hydroxylated monoclinic ZrO₂(-111) surface (4.5 bridging OH/nm²), surface Zr atom (bonded to 6 O; 1.4 Å below the adsorbate-free surface's top heavy atom) beside the adsorbed product of the step OH* + MeSO3H → O3SMe* + H2O, coverage 0.75 per nm² by r2SCAN on r2SCAN+rVV10 geometries (remark: the product may have lower forms) => Bader charge of Zr (ground state) 2.64 e, Bader charge of Zr (with the core hole, counting its charge) 2.68 e